Calculated properties

Crystal	Space group	Method	O-site Vzz [×10²¹ V/m²]	η of the EFG at O	Magnitude of CQ(O) [MHz]	Highest-frequency O NQR line [MHz]
K3AcSb2O6	P-3m1	r2SCAN meta-GGA	6.77	0.18	4.19	1.25